DFT results

Q: What does harmonic free energies on RPBE//rev-vdW-DF2 give for a layer of adsorbed PF3 on silicon-terminated Mo5Si3 (110) (surface cell area 1.01 nm²) (remark: not checked against measurements; rough, and ignores reactions)?
A: The θ_eq at 200 °C and 10 Pa PF3 is 0.0 per nm², the θ_eq at 300 °C and 10 Pa PF3 is 0.0 per nm² and the θ_eq at 400 °C and 10 Pa PF3 is 0.0 per nm².

Task: estimate the harmonic free energies on optB88-vdW//rev-vdW-DF2 result for an atomic H adlayer on Si-terminated HfSi(210) (b < c < a) (surface cell area 1.07 nm²) (remark: not checked against measurements; rough, and ignores reactions).
Answer: θ_eq at 200 °C and 10 Pa H2 0.0 per nm², θ_eq at 300 °C and 10 Pa H2 0.0 per nm² and θ_eq at 400 °C and 10 Pa H2 0.0 per nm²

Q: What does harmonic free energies on r²SCAN+rVV10//rev-vdW-DF2 give for NH3 on Co(0001) (surface cell area 0.85 nm²) (remark: not checked against measurements; rough, and ignores reactions)?
A: The θ_eq at 200 °C and 10 Pa NH3 is 0.0 per nm², the θ_eq at 300 °C and 10 Pa NH3 is 0.0 per nm² and the θ_eq at 400 °C and 10 Pa NH3 is 0.0 per nm².

Q: What does harmonic free energies on r²SCAN+rVV10//rev-vdW-DF2 give for a layer of H adatoms on C54-TiSi2(131) with Si/Ti termination (lattice constants a < b < c) (surface cell area 1.11 nm²) (remark: not checked against measurements; rough, and ignores reactions)?
A: The θ_eq at 200 °C and 10 Pa H2 is 0.0 per nm², the θ_eq at 300 °C and 10 Pa H2 is 0.0 per nm² and the θ_eq at 400 °C and 10 Pa H2 is 0.0 per nm².